Relaxed structures from a DFT study of these cases:
- rock-salt ZnO with 1 Be for Zn in 16 formula units; stress-free
- wurtzite ZnO with 1 Be for Zn in 16 formula units; stress-free
- wurtzite BeO; stress-free

They can include metastable forms, forms that only their symmetry keeps from distorting, and reference structures, such as a clean host or a free molecule. Many lattices were held, and may come from another functional. Learned potentials proposed many of the starting structures, and made any amorphous part.

A crystal, started in the rock salt structure (BeZn15O16), loosely relaxed in PBEsol with the lattice free:
{"group": "Cm", "cell": {"a": 8.387, "b": 12.065, "c": 7.385, "beta": 124.59}, "sites": [["Be", "2a", 0.2967, 0.5, 0.0894], ["O", "2a", 0.0541, 0.5, 0.0096], ["O", "2a", 0.2539, 0.5, 0.5084], ["O", "2a", 0.2583, 0, 0.5086], ["O", "2a", 0.4602, 0.5, 0.0092], ["O", "4b", 0.0024, 0.25, 0.0011], ["O", "4b", 0.1181, 0.3636, 0.7327], ["O", "4b", 0.1331, 0.1195, 0.7624], ["O", "4b", 0.2482, 0.2502, 0.4928], ["O", "4b", 0.3711, 0.1223, 0.2387], ["O", "4b", 0.3766, 0.3832, 0.2491], ["Zn", "2a", 0.0116, 0, 0.5196], ["Zn", "2a", 0.0119, 0.5, 0.5202], ["Zn", "2a", 0.2532, 0, 0.0063], ["Zn", "4b", 0.0016, 0.2459, 0.4997], ["Zn", "4b", 0.1269, 0.3759, 0.2546], ["Zn", "4b", 0.1315, 0.1244, 0.2552], ["Zn", "4b", 0.251, 0.253, 0.9983], ["Zn", "4b", 0.3743, 0.377, 0.7612], ["Zn", "4b", 0.3907, 0.1227, 0.7619]]}

A crystal, started in the rock salt structure (BeZn15O16), relaxed in PBEsol with the lattice free:
{"group": "R3m", "cell": {"a": 12.015, "c": 7.418}, "sites": [["Be", "3a", 0, 0, 0.1588], ["O", "3a", 0, 0, 0.7505], ["O", "9b", 0.0868, 0.1737, 0.4258], ["O", "9b", 0.1494, 0.0747, 0.0966], ["O", "9b", 0.1672, 0.3345, 0.0864], ["O", "18c", 0.0024, 0.253, 0.7571], ["Zn", "9b", 0.086, 0.1721, 0.9092], ["Zn", "9b", 0.1625, 0.0812, 0.575], ["Zn", "9b", 0.1671, 0.3342, 0.5833], ["Zn", "18c", 0.0023, 0.2478, 0.2542]]}

A crystal, started in the rock salt structure (BeZn15O16), relaxed in r2SCAN+rVV10 with the lattice free:
{"group": "R3m", "cell": {"a": 11.991, "c": 7.406}, "sites": [["Be", "3a", 0, 0, 0.1574], ["O", "3a", 0, 0, 0.751], ["O", "9b", 0.0868, 0.1736, 0.426], ["O", "9b", 0.1492, 0.0746, 0.0961], ["O", "9b", 0.1671, 0.3342, 0.086], ["O", "18c", 0.0023, 0.2529, 0.7565], ["Zn", "9b", 0.0861, 0.1723, 0.9093], ["Zn", "9b", 0.1625, 0.0813, 0.5755], ["Zn", "9b", 0.1673, 0.3346, 0.5839], ["Zn", "18c", 0.0024, 0.2478, 0.2548]]}

A crystal, started in the rock salt structure (BeZn15O16), relaxed in LDA with the lattice free:
{"group": "R3m", "cell": {"a": 11.873, "c": 7.327}, "sites": [["Be", "3a", 0, 0, 0.1628], ["O", "3a", 0, 0, 0.7512], ["O", "9b", 0.0866, 0.1731, 0.4254], ["O", "9b", 0.1497, 0.0749, 0.0969], ["O", "9b", 0.167, 0.3341, 0.0858], ["O", "18c", 0.0022, 0.2527, 0.7564], ["Zn", "9b", 0.0858, 0.1716, 0.9097], ["Zn", "9b", 0.1626, 0.0813, 0.5753], ["Zn", "9b", 0.1672, 0.3343, 0.5835], ["Zn", "18c", 0.0022, 0.2478, 0.2541]]}

A crystal, started in the wurtzite structure (BeZn15O16), relaxed in PBEsol with the lattice free:
{"group": "Pm", "cell": {"a": 7.568, "b": 6.387, "c": 7.575, "beta": 93.9}, "sites": [["Be", "1a", 0.2, 0, 0.8643], ["O", "1a", 0.2919, 0, 0.6673], ["O", "1a", 0.3616, 0, 0.0278], ["O", "1a", 0.7957, 0, 0.1305], ["O", "1a", 0.8843, 0, 0.5506], ["O", "1b", 0.3016, 0.5, 0.6342], ["O", "1b", 0.3876, 0.5, 0.0517], ["O", "1b", 0.812, 0.5, 0.1348], ["O", "1b", 0.8863, 0.5, 0.557], ["O", "2c", 0.0746, 0.2215, 0.8836], ["O", "2c", 0.1362, 0.245, 0.3044], ["O", "2c", 0.5466, 0.2481, 0.3841], ["O", "2c", 0.64, 0.2501, 0.8011], ["Zn", "1a", 0.1186, 0, 0.4587], ["Zn", "1a", 0.6022, 0, 0.9431], ["Zn", "1a", 0.6967, 0, 0.3626], ["Zn", "1b", 0.1121, 0.5, 0.4433], ["Zn", "1b", 0.1962, 0.5, 0.8624], ["Zn", "1b", 0.6173, 0.5, 0.9472], ["Zn", "1b", 0.6959, 0.5, 0.3637], ["Zn", "2c", 0.36, 0.2439, 0.1888], ["Zn", "2c", 0.4432, 0.2457, 0.6165], ["Zn", "2c", 0.8727, 0.2457, 0.7021], ["Zn", "2c", 0.9522, 0.2421, 0.1076]]}

A crystal, started in the wurtzite structure (BeZn15O16), loosely relaxed in r2SCAN+rVV10 with the lattice free:
{"group": "Pm", "cell": {"a": 7.557, "b": 6.382, "c": 7.564, "beta": 94.0}, "sites": [["Be", "1a", 0.2003, 0, 0.8645], ["O", "1a", 0.2921, 0, 0.668], ["O", "1a", 0.3614, 0, 0.028], ["O", "1a", 0.7955, 0, 0.1304], ["O", "1a", 0.8844, 0, 0.5506], ["O", "1b", 0.3017, 0.5, 0.6344], ["O", "1b", 0.3879, 0.5, 0.0518], ["O", "1b", 0.8125, 0.5, 0.135], ["O", "1b", 0.8864, 0.5, 0.5571], ["O", "2c", 0.0749, 0.2214, 0.8838], ["O", "2c", 0.1363, 0.2448, 0.3047], ["O", "2c", 0.5467, 0.248, 0.3841], ["O", "2c", 0.6402, 0.2501, 0.8012], ["Zn", "1a", 0.1188, 0, 0.4591], ["Zn", "1a", 0.6015, 0, 0.9428], ["Zn", "1a", 0.6969, 0, 0.3624], ["Zn", "1b", 0.1119, 0.5, 0.4429], ["Zn", "1b", 0.1959, 0.5, 0.8623], ["Zn", "1b", 0.6174, 0.5, 0.9471], ["Zn", "1b", 0.6956, 0.5, 0.3634], ["Zn", "2c", 0.3598, 0.2439, 0.1887], ["Zn", "2c", 0.443, 0.2457, 0.6162], ["Zn", "2c", 0.8727, 0.2456, 0.7019], ["Zn", "2c", 0.9521, 0.2418, 0.1073]]}

A crystal, started in the wurtzite structure (BeZn15O16), loosely relaxed in LDA with the lattice free:
{"group": "Pm", "cell": {"a": 7.479, "b": 6.307, "c": 7.485, "beta": 93.84}, "sites": [["Be", "1a", 0.1999, 0, 0.8642], ["O", "1a", 0.292, 0, 0.667], ["O", "1a", 0.3616, 0, 0.0279], ["O", "1a", 0.7957, 0, 0.1304], ["O", "1a", 0.8844, 0, 0.5506], ["O", "1b", 0.3015, 0.5, 0.6342], ["O", "1b", 0.3875, 0.5, 0.0516], ["O", "1b", 0.8118, 0.5, 0.1348], ["O", "1b", 0.8862, 0.5, 0.5568], ["O", "2c", 0.0743, 0.2219, 0.8835], ["O", "2c", 0.1361, 0.2449, 0.3043], ["O", "2c", 0.5466, 0.2481, 0.384], ["O", "2c", 0.6399, 0.2502, 0.801], ["Zn", "1a", 0.119, 0, 0.4588], ["Zn", "1a", 0.6022, 0, 0.9434], ["Zn", "1a", 0.697, 0, 0.3627], ["Zn", "1b", 0.1122, 0.5, 0.4433], ["Zn", "1b", 0.196, 0.5, 0.8626], ["Zn", "1b", 0.6173, 0.5, 0.9474], ["Zn", "1b", 0.696, 0.5, 0.3638], ["Zn", "2c", 0.3602, 0.2437, 0.189], ["Zn", "2c", 0.4434, 0.2457, 0.6165], ["Zn", "2c", 0.8728, 0.2458, 0.7023], ["Zn", "2c", 0.9523, 0.2422, 0.1077]]}
